Calculated properties

a-Al₂O₃ covered by AuPt; DFT (r2SCAN) (remark: a learned potential made the glass); vacuum work function of the electrode cleaved from the insulator 5.29 eV; work of separation W_sep without relaxation 0.828 J/m^2
a-HfSiO₄ covered by Rh; DFT (r2SCAN) (remark: a learned potential made the glass); vacuum work function of the electrode cleaved from the insulator 4.76 eV; work of separation W_sep without relaxation 0.957 J/m^2
Tl3Co on amorphous HfO2; DFT (r2SCAN) (remark: a learned potential made the glass); vacuum work function of the electrode cleaved from the insulator 3.49 eV; work of separation W_sep without relaxation 0.357 J/m^2
a-Al₂O₃ covered by Re₃Ti; DFT (r2SCAN) (remark: a learned potential made the glass); vacuum work function of the electrode cleaved from the insulator 3.74 eV; work of separation W_sep without relaxation 2.87 J/m^2
a-ZrO₂ covered by Hf₃Ti; DFT (r2SCAN) (remark: a learned potential made the glass); vacuum work function of the electrode cleaved from the insulator 3.59 eV; work of separation W_sep without relaxation 4.53 J/m^2
a-HfSiO₄ covered by MoPt; DFT (r2SCAN) (remark: a learned potential made the glass); vacuum work function of the electrode cleaved from the insulator 4.49 eV; work of separation W_sep without relaxation 1.24 J/m^2
a-ZrO₂ covered by Sb₃Ta; DFT (r2SCAN) (remark: a learned potential made the glass); vacuum work function of the electrode cleaved from the insulator 4.41 eV; work of separation W_sep without relaxation 0.378 J/m^2
W on amorphous HfSiO4; DFT (r2SCAN) (remark: a learned potential made the glass); vacuum work function of the electrode cleaved from the insulator 4.21 eV; work of separation W_sep without relaxation 1.94 J/m^2